CH2F2 adsorbed on the clean Rh(111) surface, adsorbed as the whole molecule, 1.01 per square nanometre by r²SCAN+rVV10 (remark: this method missed its lab check) -> adsorption energy E_ads (negative = exothermic) -0.36 eV
the reaction CH3C(O)2CHC(CH3)O* → acac* + O* on Ru(10-11), acac: acetylacetonate by harmonic transition-state theory on RPBE//rev-vdW-DF2 -> log10(kf/s⁻¹) at 200 °C 11.8, log10(kf/s⁻¹) at 300 °C 12.1, log10(kf/s⁻¹) at 400 °C 12.3, log10 of the reverse rate coefficient in s⁻¹ per surface site at 300 °C, for unit coverages of the reacting species 3.3
α-cristobalite SiO2(101) slab terminated by 4.9 single Si–OH groups per nm² of surface, etch step (*O)2(*S)SiF + HF(g) + HF(g) → (*O)2SiF2 + *SH + HF(g) (HF breaking the Si-S back bond, with a second HF as the proton's relay; S in place of one of the site's O neighbours), simulation cell of 1.63 nm² by transition-state theory on r²SCAN+rVV10 (remark: this method missed its lab check on barriers) -> base-10 logarithm of the first-order rate constant in s⁻¹ for reaction of the adsorbed reactant at 25 °C -7.3, base-10 logarithm of the first-order rate constant in s⁻¹ for reaction of the adsorbed reactant at 250 °C 0.7, base-10 logarithm of the first-order rate constant in s⁻¹ for reaction of the adsorbed reactant at 600 °C 4.9
amorphous form of AlOF, ligand transfer F* + SiHCl(CH3)2 → Cl* + SiHF(CH3)2, which hands Cl to a top Al atom (originally bonded to 4 F and 2 O), surface area of 1.39 nm² per cell by transition-state theory on RPBE//r²SCAN+rVV10 (remark: r2SCAN+rVV10 missed its lab check on barriers; one site of one small amorphous model; the starting site has a lower form) -> log10 of the rate per vacant site in s⁻¹ for barrier crossing from the gas phase, 1 Torr and 150 °C -18.7, log10 of the rate per vacant site in s⁻¹ for barrier crossing from the gas phase, 1 Torr and 250 °C -15.0, log10 of the rate per vacant site in s⁻¹ for barrier crossing from the gas phase, 1 Torr and 350 °C -12.5
CH3F(a) → CH3(a) + F(a) on the Si-terminated (10-12) face of NbSi2 by harmonic transition-state theory on RPBE//rev-vdW-DF2 (remark: a structure isn't fully relaxed) -> log10 of the reverse rate coefficient in s⁻¹ per surface site at 300 °C, for unit coverages of the reacting species -9.2, log10 of the reactive sticking coefficient at 300 °C -9.5
wurtzite GaN with Zn on 6.25% of the cation sites and compensating vacancies on 2.08% of the N sites, stress-free, Ga45Zn3N47 SQS supercell, one configuration by DFT (LDA) (remark: not checked against measurements) -> electromechanical coupling coefficient k_t² 1.9 %
the gas-phase ion-pair formation e⁻ + IrCp(CO)(PH3) → Ir(CO)(PH3)⁺ + Cp⁻ + e⁻ by PBE0-D3(BJ)//ωB97X-D3(BJ) (remark: not checked against measurements) -> thermochemical threshold at 0 K 9.76 eV
amorphous ternary oxide containing gallium and zinc in a mole ratio of 1 to 1, Zn atom (bonded to 4 O and 1 H; to 4 O without the defect; 1.86 Å from the defect) at interstitial H (charge -1; as H on metal; nearest metals Zn at 1.6 Å, Zn at 1.9 Å, Ga at 2.2 Å, Ga at 3.0 Å and Ga at 3.1 Å) by DFT (r2SCAN) (remark: not checked against measurements; a learned potential made the glass; usually not the lowest form at this charge; without the cell's charged background, about 0.2 eV higher per unit of positive charge; with the core hole its sign may differ) -> initial-state Zn 1s core-level binding energy shift relative to the Zn average in the defect-free film 0.00 eV, defect-induced initial-state shift in the Zn 1s binding energy of the same atom -0.09 eV
zinc-blende ZnTe, interstitial H (H_i), minimum-energy configuration at every charge state by hybrid DFT (HSE06) (remark: not checked against measurements) -> (-/+) CTL above the VBM 1.18 eV, ∂(ε(+1/-1) − E_VBM)/∂P -45 meV/GPa, shift per unit pressure of the (+1/-1) trap depth measured from the conduction band edge, EC − ET 155 meV/GPa
VN (P-6m2), one H atom captured by the N monovacancy, H adjacent to 6 V and 8 N by DFT (r2SCAN) -> QTAIM atomic charge q(H) -0.57 e, H Bader volume 5.3 Å³
Sc–Sn pair (neutral atoms, isolated), lowest-energy state found, separate α and β spatial orbitals by scalar-relativistic r²SCAN -> net number of unpaired electrons at 2.2 Å 1
*AlHCl → *AlCl + *H over Co(0001) by RPBE//rev-vdW-DF2 (remark: this method puts whole depositions too far uphill) -> reaction energy relative to isolated adsorbed species, without coadsorbate interactions -0.99 eV
N-for-O substitution in amorphous In-Ga oxide with 3 In to every 1 Ga, O site, original bond lengths 1.95 Å (Ga) and 2.14, 2.26, 2.45 Å (In) by HSE06 (relaxed in HSE06) (remark: a learned potential made the glass; not checked against measurements, and a related check on crystals missed; one site in one model) -> (0/+) CTL below the CBM 0.55 eV, (-/0) CTL below the CBM 0.82 eV, (-/+) CTL above the VBM 1.65 eV, (0/+) CTL above the VBM 1.79 eV, (-/0) CTL above the VBM 1.52 eV
InGaZnO4 (amorphous, quench rate = 3 K/ps), O atom (bonded to 1 Ga and 2 Zn; to 1 Ga and 3 Zn without the defect; 2.98 Å from the defect) at interstitial H (charge -1; as H on metal; nearest metals Ga at 1.6 Å, In at 2.1 Å, Zn at 2.6 Å, Zn at 3.2 Å and Zn at 3.3 Å) by DFT (r2SCAN) (remark: not checked against measurements; a learned potential made the glass; usually not the lowest form at this charge; includes a lasting rearrangement of the glass; without the cell's charged background, about 0.2 eV higher per unit of positive charge; with the core hole its sign may differ) -> initial-state O 1s core-level binding energy shift relative to the O average in the defect-free film -0.30 eV, defect-induced initial-state shift in the O 1s binding energy of the same atom -0.32 eV
AuCu3-type LaPd3, DFT-r2SCAN optimised crystal structure by HSE06 + Boltzmann transport with a constant mean free path (remark: not checked against measurements) -> [ρ(B) − ρ(0)]/ρ(0) (orbital, B ⊥ J, mean of three axes, Bλ = 100 T nm) 0.17 %, [ρ(B) − ρ(0)]/ρ(0) (orbital, B ⊥ J, mean of three axes, Bλ = 1000 T nm) 12 %, three-axis-averaged longitudinal orbital magnetoresistance at Bλ = 100 T·nm 0.23 %, three-axis-averaged longitudinal orbital magnetoresistance at Bλ = 1000 T·nm 14 %
gaseous H2CS⁺, doublet, cation of: thioformaldehyde by ωB97X-D3(BJ) -> ZPE 0.653 eV
aq. reaction producing InCl2(OH)(H2O) + SbH3 from H2O + InCl2(SbH2)(H2O), 1 mol dm⁻³ in pure water, undissociated forms, no explicit solvent by DLPNO-CCSD(T)/CBS//B3LYP-D4 plus ωB97M-V/SMD solvation (remark: checked against only a few measurements) -> ΔG_rxn at 25 °C 64.9 kJ/mol
first transition state in the aqueous cleavage of the Si-Si bond of Si(OH)3-SiH3 (a cluster model of silicon) by water (helped by ethylenediamine), 3 further explicit waters, etchant at 1 mol/L, associative path; at this point: Si-O forms and 2 H transfers by B3LYP-D4/C-PCM -> interatomic distance r(Si-Si) for the bond to the departing group 2.359 Å, magnitude of the imaginary frequency ν‡ 498 cm-1, interatomic distance r(Si-O) for the developing bond 1.993 Å, forming bond–leaving group bond angle 84 deg
6-atom Ni cluster on the bare (001) surface of tetragonal, β-Mo2N-type W2N by DFT-PBEsol (remark: the surface is metastable, as it has a lower form; the same calculation in r2SCAN+rVV10 missed its lab check; reactions weren't searched for, so a lower one may exist) -> ΔE (surface-bond-breaking vs lowest-energy intact configuration) -2.26 eV
Zn at the Cu(111)/bcc Ta(110) coincidence interface, areal solute density 1/0.78 nm⁻², commensurate 14:10 surface cells, θ = 10.2°, ε(Ta) = 3.1%, -2.7% by DFT-PBEsol (remark: not checked against measurements; an idealized interface, with no sites tried inside the Ta) -> solute segregation energy to the lowest-energy site from a substitutional site in bulk Cu (negative if bound) -0.07 eV
the gas-phase reaction NbMeF4 → NbF4 + Me by a collision-limit estimate on r²SCAN-D4//PBE0-D3(BJ) (remark: not checked against measurements) -> common logarithm of an upper bound on the high-pressure-limit rate constant in s⁻¹ at 200 °C -7.3, common logarithm of an upper bound on the high-pressure-limit rate constant in s⁻¹ at 300 °C -2.9, common logarithm of an upper bound on the high-pressure-limit rate constant in s⁻¹ at 400 °C 0.3
SiGe (F-43m) with C replacing 3.12% of the Si atoms (7.3×10²⁰ cm⁻³), long-range-ordered alloy, regularly spaced neutral dopants, constrained to the pristine r2SCAN cell, no SO coupling by DFT (r2SCAN) (remark: not checked against measurements) -> conduction valley offset ΔEL from the band edge (undoped host) 0.421 eV, change in L-valley energy upon doping, measured from the conduction band edge -0.062 eV
the gas-phase silylation MoO2F2 + SiH4 → MoO2(SiH3)F + HF by ωB97M-V//ωB97X-D3(BJ) -> Eckart transmission coefficient for the highest-energy transition state at 100 °C 2, Eckart transmission coefficient for the highest-energy transition state at 200 °C 1.5, Eckart transmission coefficient for the highest-energy transition state at 300 °C 1.3, Eckart transmission coefficient for the highest-energy transition state at 400 °C 1.2
non-crystalline HfO2 with 6.7 F atoms per square nanometre, ligand transfer F* + HCOOH → HCOO* + HF, which hands HCOO to a top Hf atom (originally bonded to 5 F and 1 O), surface area of 1.19 nm² per cell by transition-state theory on r²SCAN+rVV10 (remark: this method missed its lab check on barriers; a lower path may exist; one patch of a glass that a learned potential made; the barrier may be largely the molecule's release from another site; the products lie above the transition state; the surface is metastable, as it has a lower form) -> log10 of the rate per vacant site in s⁻¹ for barrier crossing from the gas phase, 1 Torr and 350 °C 3.5, log10 of the first-order rate constant in s⁻¹ for reaction of the adsorbed reactant at 150 °C 0.2, log10 of the first-order rate constant in s⁻¹ for reaction of the adsorbed reactant at 250 °C 2.6, log10 of the first-order rate constant in s⁻¹ for reaction of the adsorbed reactant at 350 °C 4.2